{"compound": "wurtzite GaN", "space_group": "P6_3mc", "system": "Ga-on-N antisite (Ga_N), charge +1, spin 3/2, about C3v symmetry, nucleus: Ga with 4 Ga at 2.33 to 2.34 Å, part of the defect and with the most spin", "method": "r2SCAN on HSE06 geometries", "quadrupole coupling eQVzz/h of ⁶⁹Ga [MHz]": -0.51, "net spin on the atom (in its Voronoi cell) [electrons]": 1.051}